the reaction (Cp)* → cyclo[CCHCHCHCH]* + H* on Rh(111) by RPBE//rev-vdW-DF2 => barrier height from the adsorbed reactant to the transition state 1.19 eV
reaction Ta(Cp)* → Ta* + (Cp)* on Si-terminated TaSi2(10-12) by r²SCAN+rVV10//rev-vdW-DF2 (remark: the same calculation in rev-vdW-DF2 missed its lab check; the saddle has no imaginary mode on a rigid slab; DFT didn't follow the whole path; the top lies below the separated reactants or products) => barrier height from the adsorbed reactant to the transition state 2.45 eV
surface reaction cyclo[C(CF3)CHC(CF3)OSiHO](ads) → cyclo[C(CF3)CHC(CF3)OSiO](ads) + H(ads) on Ir(211) by r²SCAN+rVV10//rev-vdW-DF2 (remark: the same calculation in rev-vdW-DF2 missed its lab check; the saddle is mainly another motion than the bond's breaking) => barrier height from the adsorbed reactant to the transition state 0.31 eV
formation of tmm* and H* from CH3C(CH2)CH2* on the (0001) surface of ruthenium, tmm: trimethylenemethane by rev-vdW-DF2 (remark: this method missed its lab check) => barrier height from the adsorbed reactant to the transition state 0.35 eV
dissociation of adsorbed CH into adsorbed C and H atoms on the Al/Rh-terminated RhAl(110) surface by rev-vdW-DF2 (remark: this method missed its lab check) => barrier height from the adsorbed reactant to the transition state 1.42 eV
reaction Al(CH3)(Cp)* → Al(Cp)* + CH3* on Al/Sc-terminated Al3Sc(111) by RPBE//rev-vdW-DF2 => barrier height from the adsorbed reactant to the transition state 0.61 eV
reaction AlH(CH3)F* → AlHF* + CH3* on Al-terminated γ-TiAl(110) by rev-vdW-DF2 (remark: this method missed its lab check) => barrier height from the adsorbed reactant to the transition state 0.82 eV, E_a,app (from the gas-phase reactant) -1.04 eV
reaction Ti(N(CH3)2)2(HCl)(NH)Cl* → Ti(N(CH3)2)2(NH)Cl* + HCl* on N/Ti-terminated TiN(100) by rev-vdW-DF2 (remark: this method missed its lab check; freeing the products takes more than this barrier; only an estimate, as no saddle converged; a reactant or product has no intact minimum) => barrier height from the adsorbed reactant to the transition state 0.19 eV